TiSe (Pnma), -1.6% uniaxial strain along [001] by r²SCAN → distance from Se to its farthest first-shell neighbor 2.754 Å, average transverse strain 0.444 %
copper hafnium zirconium selenide Cu₄HfZrSe₆ (Pm, monoclinic), +0.8% uniaxial strain along [010] by r²SCAN+D3(BJ) → distance from Se to its farthest first-shell neighbor 2.798 Å, average transverse strain -0.230 %
Cd₈Mg₂SeSTe₈ (P1, triclinic) by r²SCAN → distance from Se to its farthest first-shell neighbor 2.722 Å
zirconium titanium selenide ZrTiSe₄ (P2/m, monoclinic), -3% uniaxial strain along [010] by r²SCAN+D3(BJ) → distance from Se to its farthest first-shell neighbor 2.674 Å, average transverse strain 0.605 %
VW3Se8 (Pmm2) by r²SCAN+D3(BJ) → distance from Se to its farthest first-shell neighbor 2.532 Å
rubidium silver zirconium selenide Rb₂Ag₂ZrSe₄ (C222, orthorhombic), at 4 GPa by HSE → distance from Se to its farthest first-shell neighbor 2.631 Å, ΔV/V0 -12.77 %
orthorhombic Bi2Se3 (Pnma), -0.75% biaxial strain in the (001) plane by r²SCAN → distance from Se to its farthest first-shell neighbor 3.208 Å, lattice strain Δd/d0 of the (001) planes 0.489 %
titanium triselenide (Cmcm, orthorhombic), +1.2% biaxial strain in the (010) plane by r²SCAN+D3(BJ) → distance from Se to its farthest first-shell neighbor 3.055 Å, lattice strain Δd/d0 of the (010) planes -0.517 %